First-principles data

* Ba2 Ga1 O3 in P2<sub>1</sub>: r2SCAN ρ<sub>calc</sub> 5.61 g/cm^3, formation energy with respect to competing phases 31 meV/atom, energy of cohesion 5.09 eV per atom
* Al1 Cu2 Fe6 in R-3: r2SCAN ρ<sub>calc</sub> 7.64 g/cm^3, formation energy with respect to competing phases 117 meV/atom, energy of cohesion 4.35 eV per atom, density of states at the Fermi level 0.71 per eV per atom
* Nb5 Si2 in C2/m: r2SCAN ρ<sub>calc</sub> 7.24 g/cm^3, formation energy with respect to competing phases 274 meV/atom, energy of cohesion 6.22 eV per atom, density of states at the Fermi level 0.66 per eV per atom
* HfTaN3 in P6/mmm: r2SCAN ρ<sub>calc</sub> 8.96 g/cm^3, formation energy with respect to competing phases 192 meV/atom, energy of cohesion 7.10 eV per atom, density of states at the Fermi level 0.15 per eV per atom
* Si1 Te3 in P2<sub>1</sub>/c: r2SCAN+rVV10 ρ<sub>calc</sub> 4.62 g/cm^3, formation energy with respect to competing phases 44 meV/atom, energy of cohesion 3.10 eV per atom
* Ba2 Be1 O5 Sr2 in I-42m: r2SCAN ρ<sub>calc</sub> 5.28 g/cm^3, formation energy with respect to competing phases 62 meV/atom, energy of cohesion 5.42 eV per atom
* Gd1 O4 Zr1 in P-1: r2SCAN ρ<sub>calc</sub> 6.29 g/cm^3, formation energy with respect to competing phases 71 meV/atom, energy of cohesion 6.89 eV per atom
* Fe3Ni3Sb4 in P-3m1: r2SCAN+rVV10 ρ<sub>calc</sub> 8.28 g/cm^3, formation energy with respect to competing phases 43 meV/atom, energy of cohesion 4.20 eV per atom, density of states at the Fermi level 0.54 per eV per atom
* Bi2 Mn1 in P-3m1: r2SCAN+rVV10 ρ<sub>calc</sub> 9.84 g/cm^3, formation energy with respect to competing phases 166 meV/atom, energy of cohesion 2.70 eV per atom, density of states at the Fermi level 0.54 per eV per atom
* Al1 Ga1 Pd1 in P4/nmm: r2SCAN ρ<sub>calc</sub> 6.55 g/cm^3, formation energy with respect to competing phases 77 meV/atom, energy of cohesion 4.05 eV per atom, density of states at the Fermi level 0.34 per eV per atom
* Fe1 Mn2 O6 Os1 in R3: r2SCAN+U ρ<sub>calc</sub> 6.92 g/cm^3
* Ga2 S5 Ti1 in Cm: r2SCAN+rVV10 ρ<sub>calc</sub> 3.42 g/cm^3, formation energy with respect to competing phases 52 meV/atom, energy of cohesion 4.32 eV per atom, density of states at the Fermi level 0.04 per eV per atom
* Fe2 Ga1 Sm6 in Immm: r2SCAN ρ<sub>calc</sub> 7.49 g/cm^3, density of states at the Fermi level 0.84 per eV per atom
* Ni5 Si11 in Im-3m, non-spin-polarized: r2SCAN ρ<sub>calc</sub> 4.74 g/cm^3, energy of cohesion 4.95 eV per atom, density of states at the Fermi level 0.131 per eV per atom
* In1 N5 Y4 in C2/m: r2SCAN ρ<sub>calc</sub> 6.29 g/cm^3, formation energy with respect to competing phases 44 meV/atom, energy of cohesion 5.83 eV per atom
* Ga1 Ge3 Sb1 in Imma: r2SCAN+rVV10 ρ<sub>calc</sub> 5.43 g/cm^3, density of states at the Fermi level 0.05 per eV per atom